Computed values

Mo2BC in #63, compare: mixture; RPBE; Eg (RPBE) 0.00 eV [lab value: band gap 0 eV (a metal, no gap)]
TaBe2B2 in I4/mmm, compare: mixture; RPBE; Eg (RPBE) 0.00 eV
Li4MoO5 in P-1, compare: structure; RPBE; Eg (RPBE) 2.78 eV
CsCl-type AgBr in #221, compare: structure; RPBE; Eg (RPBE) 0.28 eV [lab value: AgBr (Fm-3m): band gap 2.6 eV]